Compound & Case & Method & Remark & Shortest Cl(adsorbate)–Pt(surface) bond length [Å] & Largest Cl(adsorbate)–Pt(surface) bond distance [Å] & Vertical distance above the highest heavy atom of the adsorbate-free surface [Å] \\
\hline
bare Pt(111) & Cl atom (bonded to 3 Pt of the surface) of reacted SiMe3Cl (split into C3H9Si (on Pt) and Cl (on Pt)), coverage 0.94 per nm² & r2SCAN+rVV10 & other products may be lower & 2.47 & 2.49 & 1.8 \\